Computed values

ZrPdAs (space group P63/mmc, no. 194), yttrium on the zirconium site (Y_Zr) (site 1 of 2), site fraction 1/16 / DFT (PBEsol) / calculated electronic gap between occupied and empty levels: 0.000 eV
Ni2ZrGe2(100) slab (space group P4/nmm, no. 129), 5.7 Å slab / hybrid DFT (HSE06) / mean density of states in a window of roughly ±0.2 eV centred on E_F: 0.504 states/eV per atom
Fe9PtPdNi (space group Pm, no. 6), neutral iron monovacancy (V_Fe) (next to 8 Fe, 2 Ni and 2 Pt), 24-atom supercell, referenced to the pure elements / vdW-DF2 (remark: doubtful: it includes the strain energy of another functional's geometry) / defect formation energy: 0.38 eV
Pd3InAs (space group P1), Ag substituting for In (site 1 of 2), 1 in 6 / DFT (r2SCAN) / mean density of states in a window of roughly ±0.4 eV centred on E_F: 0.389 states/eV per atom
ZrNb4VN6 (space group R3, no. 146), neutral nitrogen monovacancy (v_N) (site 1 of 2), 48-atom supercell / r²SCAN+SOC / mean density of states in a window of roughly ±0.4 eV centred on E_F: 0.340 states/eV per atom
NbNiSn (space group F-43m), (110) surface, 10.5 Å film / DFT-LDA / mean density of states in a window of roughly ±0.2 eV centred on E_F: 0.511 states/eV per atom
Y4Ni2SnGe4 (space group P-1) / HISS / mean density of states in a window of roughly ±0.4 eV centred on E_F: 0.272 states/eV per atom
AgP2BiS6 (space group P-1, no. 2), titanium on the bismuth site (Ti_Bi), site fraction 1/4 / DFT (r2SCAN) / total spin magnetic moment of the cell: 1 μ_B / maximum site-projected spin moment: 0.857 μ_B